r2SCAN on HSE06 geometries predicts that Ge on Al's site in wurtzite AlN (P63mc) (charge 0, spin 1/2, about Cs symmetry, nucleus: N with 3 Al at 1.86 to 1.89 Å and 1 Ge at 2.00 Å, 2.0 Å from the atom with the most spin) (remark: this charge is never the stable one) has a quadrupole coupling eQVzz/h of ¹⁴N of 1.47 MHz and a net spin on the atom (in its Voronoi cell) of 0.133 electrons.
HSE06-D3(BJ)//r2SCAN+rVV10 predicts that the etch step (*O)3Si(CH3) + H2O(g) → (*O)3Si(OH) + CH4(g) (H2O replacing CH3) on amorphous SiO2 with 4.1 Si-CH3 per nm² (at the Si that starts bonded to O at 1.61, O at 1.64, O at 1.66 and C at 1.84 Å, whose 1.84 Å bond breaks, 1.45 nm² cell) (remark: not checked against measurements; may include the release of crowding strain; one patch of a glass that a learned potential made; one site of one small amorphous model) has a reaction energy (from the separated reactants to the separated products) of -1.13 eV, a reaction energy (from the separated reactants to the adsorbed products, before desorption) of -1.27 eV and a desorption energy of the gaseous product of 0.13 eV.
DFT (r2SCAN) predicts that Ge migration by the interstitial mechanism in cubic Y2O3 (Ia-3) (path: the lowest for long-range travel, charge 0) (remark: not checked against measurements) has a migration barrier of 0.83 eV.
HSE06 + transition-state theory with a kT/h prefactor predicts that an O vacancy near the interface of amorphous La2O3 on amorphous SiO2 (6.1 Å into the amorphous La2O3 from interface 1, total charge +1, reaction: H in the O vacancy → the vacancy + H on a nearby anion) (remark: one path at one site in one model; may include a change elsewhere in the stack; a lower spin state wasn't relaxed; not checked against measurements) has a log10 of the zero-point-corrected forward rate per second (at 125 °C) of -16.2, a log10 of the zero-point-corrected forward rate per second (at 400 °C) of -4.1, a log10 of the zero-point-corrected reverse rate per second (at 125 °C) of 6.1 and a log10 of the zero-point-corrected reverse rate per second (at 400 °C) of 9.1.
transition-state theory on r2SCAN+rVV10 predicts that WF6 adsorbed on amorphous HfO$_2$ film surface with an areal OH density of 6.7/nm² (10 Pa gas pressure, 1.19 nm² cell) (remark: not checked against measurements; includes a rearrangement of the surface; one patch of a glass that a learned potential made) has a log10 of the equilibrium fractional coverage by the intact molecule, ignoring reactions (250 °C) of 0.0.
DFT (r2SCAN) gives a-InGaZnO (In:Ga:Zn = 1:1:2) with one O atom replaced by N (O site, first coordination shell in the undefected structure: 2 Ga (1.86, 1.88 Å) + 1 Zn (1.99 Å)) (remark: a learned potential made the glass; not checked against measurements, and a related check on crystals missed; the RPA puts such levels lower in energy; one site in one model; includes a lasting rearrangement of the glass) a transition level below conduction band (+1/-1) of 1.01 eV.
transition-state theory on rev-vdW-DF2//r2SCAN+rVV10 gives the reaction O-H* + Ru(dmbd)(CO)3 → O-Ru(CO)3(dmbd·H)* (Ru(dmbd)(CO)3 = tricarbonyl(2,3-dimethylbutadiene)ruthenium) on amorphous TiO$_2$ film surface with an areal OH density of 4.1/nm² (10 Pa gas pressure, 1.46 nm² cell) (remark: this method missed its lab check on sticking probabilities; a lower path may exist; one patch of a glass that a learned potential made; the product can fall back, so it assumes a further step that takes 1 s) a log10 of the net rate per site in s⁻¹, ignoring competing reactions (150 °C) of -10.8, a log10 of the net rate per site in s⁻¹, ignoring competing reactions (250 °C) of -11.6, a log10 of the net rate per site in s⁻¹, ignoring competing reactions (350 °C) of -12.2 and a log10 of the net rate per site in s⁻¹, ignoring competing reactions (450 °C) of -12.6.
r2SCAN on r2SCAN+rVV10 geometries predicts that a surface Cu atom (bonded to 9 Cu, and to O of the adsorbate; 0.1 Å above the adsorbate-free surface's top heavy atom; one of 2 alike) beside the adsorbed product of the step MoO2Cl2 → MoO2Cl* + Cl* on pristine Cu(111) (coverage = 1.14/nm2) (remark: the product may have lower forms) has a Bader charge of Cu (ground state) of 0.14 e and a Bader charge of Cu (with the core hole, counting its charge) of 0.64 e.
DFT (LDA) predicts that m-phase HfO$_2$ (P21/c), uncompensated V_O site fraction 3.12% (lattice-matched to the (111) plane of the polar phase at 0% biaxial strain, in its own lowest-energy orientation, Hf$_{32}$O$_{62}$ supercell) (remark: not checked against measurements; the monoclinic phase is strongly distorted) has a shortest edge of the pseudocubic cell of 5.012 Å, a middle edge of the pseudocubic cell of 5.120 Å and a longest edge of the pseudocubic cell of 5.311 Å.
r2SCAN-D4//ωB97X-D3(BJ) gives gas-phase HfHCl$_3$ fragmenting into HfHCl$_2$ and atomic chlorine (remark: not checked against measurements) a bond dissociation energy at 0 K of 5.42 eV.
ωB97M-V//r2SCAN+rVV10 gives HF adsorbed on GaN(10-10), with one NH2 on each top Ga and one H on each top N (coverage 1.01 per nm², reacted: split into F (unbound) and H (on N), 1 F-H bond opened) (remark: not checked against measurements; other products may be lower) a reactive adsorption energy from the gas (negative if exothermic) of -0.99 eV.
LAK on r2SCAN geometries gives an O atom (bonded to 2 In, 1 Ga and 1 Zn; 3.85 Å from the defect) at interstitial H (charge -1; as H on metal; nearest metals In at 1.9 Å, Zn at 2.1 Å, Ga at 2.1 Å, Zn at 2.3 Å and In at 3.1 Å) in amorphous InGaZnO4 (remark: such values missed their lab check; a learned potential made the glass; usually not the lowest form at this charge) a quadrupole coupling C_Q of ¹⁷O of -3.16 MHz.